Computed values

Crystal & System & Theory & Remark & Result \\
\hline
O abstraction from adsorbed cyclo[CH(O)CHCHCHCH] by the Rh(211) surface to form Cp(ads) and O(ads) & - & harmonic transition-state theory on RPBE//rev-vdW-DF2 & - & log10 k$_{fwd}$ (s⁻¹) at 200 °C 4.7; log10 k$_{fwd}$ (s⁻¹) at 300 °C 6.2; log10 k$_{fwd}$ (s⁻¹) at 400 °C 7.2; log10 of the backward rate constant in site⁻¹ s⁻¹ at 300 °C and unit coverages -2.8 \\
cyclo[C(CH$_{2}$CH$_{3}$)CH$_{2}$CH$_{2}$CHCHCH]* → cyclo[C(CH$_{2}$CH$_{3}$)CH$_{2}$CHCHCHCH]* + H* on Mo(321) & - & harmonic transition-state theory on r²SCAN+rVV10//rev-vdW-DF2 & the same calculation in rev-vdW-DF2 missed its lab check on barriers & log10 k$_{fwd}$ (s⁻¹) at 200 °C 9.4; log10 k$_{fwd}$ (s⁻¹) at 300 °C 10.1; log10 k$_{fwd}$ (s⁻¹) at 400 °C 10.6; log10 of the backward rate constant in site⁻¹ s⁻¹ at 300 °C and unit coverages 3.3; log10 of the reactive sticking coefficient at 300 °C 0.0 \\
the reaction CH3CNHCH3* → CH3CNHCH2* + H* on Ru(0001) & - & harmonic transition-state theory on rev-vdW-DF2 & this method missed its lab check on barriers & log10 k$_{fwd}$ (s⁻¹) at 200 °C 6.2; log10 k$_{fwd}$ (s⁻¹) at 300 °C 7.3; log10 k$_{fwd}$ (s⁻¹) at 400 °C 8.1; log10 of the backward rate constant in site⁻¹ s⁻¹ at 300 °C and unit coverages 5.4 \\
elementary step BH$_{2}$* + * → BH* + H* on W(110) & - & harmonic transition-state theory on r²SCAN+rVV10//rev-vdW-DF2 & the same calculation in rev-vdW-DF2 missed its lab check on barriers & log10 k$_{fwd}$ (s⁻¹) at 200 °C 9.6; log10 k$_{fwd}$ (s⁻¹) at 300 °C 10.2; log10 k$_{fwd}$ (s⁻¹) at 400 °C 10.6; log10 of the backward rate constant in site⁻¹ s⁻¹ at 300 °C and unit coverages 9.2 \\
the reaction Ti(N(CH3)2)Cl2* → TiCl2* + N(CH3)2* on Si-terminated C54-TiSi2(111) & - & harmonic transition-state theory on r²SCAN+rVV10//rev-vdW-DF2 & the same calculation in rev-vdW-DF2 missed its lab check on barriers & log10 k$_{fwd}$ (s⁻¹) at 200 °C 8.1; log10 k$_{fwd}$ (s⁻¹) at 300 °C 8.8; log10 k$_{fwd}$ (s⁻¹) at 400 °C 9.4; log10 of the backward rate constant in site⁻¹ s⁻¹ at 300 °C and unit coverages 9.7 \\
ScBr$_{3}$(ads) → ScBr$_{2}$(ads) + Br(ads) on Al$_{3}$Sc(111) with mixed Al/Sc termination & - & harmonic transition-state theory on RPBE//rev-vdW-DF2 & - & log10 k$_{fwd}$ (s⁻¹) at 200 °C 4.5; log10 k$_{fwd}$ (s⁻¹) at 300 °C 5.9; log10 k$_{fwd}$ (s⁻¹) at 400 °C 6.9; log10 of the backward rate constant in site⁻¹ s⁻¹ at 300 °C and unit coverages 11.4; log10 of the reactive sticking coefficient at 300 °C 0.0 \\
reaction Cu(dmap)* → Cu(CH3N(CH3)CH2CH(CH2)O)* + H* on Al-terminated θ-CuAl2(001) & dmap: 1-dimethylamino-2-propoxide & harmonic transition-state theory on rev-vdW-DF2 & this method missed its lab check on barriers & log10 k$_{fwd}$ (s⁻¹) at 200 °C -2.2; log10 k$_{fwd}$ (s⁻¹) at 300 °C 0.4; log10 k$_{fwd}$ (s⁻¹) at 400 °C 2.3; log10 of the backward rate constant in site⁻¹ s⁻¹ at 300 °C and unit coverages 1.3 \\
*CHCHCHC + *O → *CCHCHC + *OH on Ni(111) & - & harmonic transition-state theory on rev-vdW-DF2 & this method missed its lab check on barriers & base-10 logarithm of the per-site forward rate constant in s⁻¹ at 200 °C and unit coverages -0.4; base-10 logarithm of the per-site forward rate constant in s⁻¹ at 300 °C and unit coverages 2.1; base-10 logarithm of the per-site forward rate constant in s⁻¹ at 400 °C and unit coverages 3.9; log10 of the backward rate constant in site⁻¹ s⁻¹ at 300 °C and unit coverages 3.2 \\
TiHI3* + H* → TiI3* + H2* on Al-terminated Al3Ti(110) & - & harmonic transition-state theory on rev-vdW-DF2 & this method missed its lab check on barriers; the saddle is only one stage's, and another may be higher; DFT didn't follow the whole path & base-10 logarithm of the per-site forward rate constant in s⁻¹ at 200 °C and unit coverages 4.7; base-10 logarithm of the per-site forward rate constant in s⁻¹ at 300 °C and unit coverages 6.4; base-10 logarithm of the per-site forward rate constant in s⁻¹ at 400 °C and unit coverages 7.7; log10 of the backward rate constant in site⁻¹ s⁻¹ at 300 °C and unit coverages 6.7 \\
Al(CH$_{3}$CH(CH$_{2}$)CH$_{3}$)Br$_{2}$* → Al(CH$_{3}$CH(CH$_{2}$)CH$_{3}$)Br* + Br* on the Al-terminated Al$_{3}$Ta(110) surface & - & harmonic transition-state theory on RPBE//rev-vdW-DF2 & - & log10 k$_{fwd}$ (s⁻¹) at 200 °C 9.9; log10 k$_{fwd}$ (s⁻¹) at 300 °C 10.4; log10 k$_{fwd}$ (s⁻¹) at 400 °C 10.7; log10 of the backward rate constant in site⁻¹ s⁻¹ at 300 °C and unit coverages 11.0; log10 of the reactive sticking coefficient at 300 °C -0.2 \\
reaction NbH2Cp2* → NbH2(Cp)* + (Cp)* on Si-terminated NbSi2(10-12) & - & harmonic transition-state theory on RPBE//rev-vdW-DF2 & a much lower path may exist; the saddle is mainly another motion than the bond's breaking & log10 k$_{fwd}$ (s⁻¹) at 200 °C -9.2; log10 k$_{fwd}$ (s⁻¹) at 300 °C -5.3; log10 k$_{fwd}$ (s⁻¹) at 400 °C -2.7 \\
CH$_{3}$C* ⟶ CH$_{2}$C* + H* at the Al-terminated (110) facet of γ-phase TiAl & - & harmonic transition-state theory on rev-vdW-DF2 & this method missed its lab check on barriers & log10 k$_{fwd}$ (s⁻¹) at 200 °C 4.3; log10 k$_{fwd}$ (s⁻¹) at 300 °C 5.7; log10 k$_{fwd}$ (s⁻¹) at 400 °C 6.6; log10 of the backward rate constant in site⁻¹ s⁻¹ at 300 °C and unit coverages 5.3 \\